In2SeS (space group #31) by r2SCAN → formation enthalpy -0.68 eV atom⁻¹
calcium nitride (Ca3N2) (space group #12) by PBEsol+D3(BJ) (remark: doubtful: it includes the strain energy of another functional's geometry) → formation enthalpy -1.23 eV atom⁻¹ [expt.: Ca3N2 (Ia-3): formation enthalpy -436.4 kJ/mol (298 K)]
chalcopyrite cadmium silicon arsenide, hafnium incorporated on the cadmium sublattice, substituted fraction x = 1/10 by r2SCAN → calculated maximum gap around the Fermi energy 0.809 eV, calculated energy gap between occupied and unoccupied states 0.000 eV [expt.: undoped CdSiAs2 (chalcopyrite, I-42d): band gap 1.55 eV (at Γ)]
MoCu2Ru2Ni3 (space group Pmm2) by HSE06 → cell volume per atom 12.3 Å³/atom